First-principles data

perfect face-centred cubic Cu, tension normal to (001) at 0 K, lateral lattice fixed, no shear, smallest cell so no slip is possible, tensile stress positive
functional: RPBE
normal component of stress at 32.25% extension: 20.5 GPa
normal component of stress at 33% extension: 20.4 GPa
normal component of stress at 36% extension: 20.2 GPa
normal component of stress at 39% extension: 19.8 GPa